{"formula": "Ag₇Ni₂", "sg": "I4/mmm, #139", "case": "initial structure: I4/mmm", "xc": "PET-OMat-S (machine-learned potential)", "energy of formation [eV/atom]": 0.12}
{"formula": "MoPd₂Cu", "sg": "I4/mmm, #139", "xc": "PBEsol", "energy of formation [eV/atom]": 0.02}
{"formula": "C₂H₆N₄O₂", "sg": "P2₁/c, #14", "xc": "rVV10", "energy of formation [eV/atom]": -0.36}
{"formula": "W2Ir3Co3", "sg": "P-6m2", "xc": "MS2", "remark": "doubtful: it includes the strain energy of another functional's geometry", "energy of formation [eV/atom]": -0.23}